| crystal | symmetry | case | theory | result |
|---|---|---|---|---|
| NiCaSi | P4/nmm | - | LDA | volume per atom 17 A^3/atom |
| MgTeO₄ | I4̄ | in the MgSeO₄ lattice | HSE06 | calculated smallest direct gap 5.192 eV |
| tetragonal TiPbO₃ | P4mm | +3% biaxial strain in (100), no Poisson relaxation | HISS | calculated smallest direct gap 4.489 eV |
| Al₂Pt₄TiY | P6̄m2 | in the YScPt₄Al₂ lattice | PBEsol+DMFT | max. long-lived d moment (PM state) 0.197 μB; largest equal-time local magnetic moment of any d shell 1.593 μB; effective mass enhancement 1.081 |
| Ru2Si | Fm-3m | - | LDA | minimum optical phonon frequency ω_min at the Γ point (imaginary modes negative) 196.8 cm^-1 |
| Sc3RuAg2 | P4/mmm | -1% uniaxial strain along [001] | HSEsol | volume per atom 18 A^3/atom |
| AlInN2 | P-4m2 | +1% uniaxial strain along [100] | r²SCAN | static dielectric constant 10 |
| VAl₂AsO₈ | F4̄3m | - | GGA-PBEsol | static dielectric constant 12 |